DFT results

| compound | space group | case | functional | remark | result |
|---|---|---|---|---|---|
| CdSn | Pm-3m | - | DFT (r2SCAN) | doubtful | mean Fermi velocity ⟨vF⟩ 12.86 10⁵ m/s |
| NiSn | P6_3/mmc | on the lattice of IrSn | SCAN | doubtful | mean Fermi velocity ⟨vF⟩ 6.228 10⁵ m/s |
| Ca2InSn | P4/mmm | - | DFT (LDA) | doubtful | mean Fermi velocity ⟨vF⟩ 6.756 10⁵ m/s |
| Ca3Zn | Pm-3m | on the lattice of Ca3Mg | DFT-PBEsol | doubtful | mean Fermi velocity ⟨vF⟩ 2.912 10⁵ m/s |
| PtGe2 | Fm-3m | on the lattice of PtSn2 | r²SCAN+rVV10 | doubtful | mean Fermi velocity ⟨vF⟩ 7.787 10⁵ m/s |
| HfCd | P4/nmm | - | DFT-PBEsol | doubtful | mean Fermi velocity ⟨vF⟩ 4.503 10⁵ m/s |
| Zr3In | Pmmm | - | DFT (r2SCAN) | doubtful | mean Fermi velocity ⟨vF⟩ 2.588 10⁵ m/s |
| BaRuAs2 | R-3m | - | optB88-vdW | doubtful | mean Fermi velocity ⟨vF⟩ 3.061 10⁵ m/s |
| Ba2CaAl | P4/mmm | on the lattice of Sr2CaAl | OFR2 | doubtful | mean Fermi velocity ⟨vF⟩ 3.083 10⁵ m/s |
| Au3Ge | Pm-3m | - | LDA (VWN) | doubtful | mean Fermi velocity ⟨vF⟩ 8.829 10⁵ m/s |
| LiAgCu | Imm2 | on the lattice of AuAgCu | DFT-PBEsol | doubtful | mean Fermi velocity ⟨vF⟩ 8.891 10⁵ m/s |
| AuZn | P-6m2 | - | DFT (r2SCAN) | doubtful | mean Fermi velocity ⟨vF⟩ 10.41 10⁵ m/s |
| TaMoW2 | Fm-3m | - | LAK | doubtful | mean Fermi velocity ⟨vF⟩ 7.884 10⁵ m/s |
| LiGa2Ge | P4/mmm | - | DFT (LDA) | doubtful | mean Fermi velocity ⟨vF⟩ 12.61 10⁵ m/s |
| Pt2MgGa | P4/mmm | - | DFT (LDA) | doubtful | mean Fermi velocity ⟨vF⟩ 8.231 10⁵ m/s |
| AgCdSn | I4mm | - | DFT (LDA) | doubtful | mean Fermi velocity ⟨vF⟩ 10.94 10⁵ m/s |
| SrLa | P4/nmm | on the lattice of CaLa | mBEEF | doubtful | mean Fermi velocity ⟨vF⟩ 1.936 10⁵ m/s |
| NbCu2 | I4/mmm | - | hybrid DFT (HSE06) | doubtful | mean Fermi velocity ⟨vF⟩ 6.144 10⁵ m/s |
| Zr2AgAl | P4/mmm | +1% uniaxial strain along [110] | MS-B86bl | - | mean Fermi velocity ⟨vF⟩ 3.596 10⁵ m/s; strain-induced change in total energy 0.523 meV atom⁻¹; axial stress under uniaxial loading (tensile positive) 1.056 GPa |
| ZrPd2 | I4/mmm | on the lattice of TiPd2 | hybrid DFT (HSE06) | doubtful | mean Fermi velocity ⟨vF⟩ 4.750 10⁵ m/s |
| LaYSn2 | P4/mmm | - | DFT-PBEsol | doubtful | mean Fermi velocity ⟨vF⟩ 2.896 10⁵ m/s |
| Nb2IrCu | P4/mmm | - | WC | doubtful | mean Fermi velocity ⟨vF⟩ 4.202 10⁵ m/s |
| InSnSb | P3m1 | -1.5% uniaxial strain along [0001] | DFT-PBEsol | doubtful | mean Fermi velocity ⟨vF⟩ 8.356 10⁵ m/s |
| Mg2ZnNi | P4/mmm | - | DFT (r2SCAN) | doubtful | mean Fermi velocity ⟨vF⟩ 7.848 10⁵ m/s |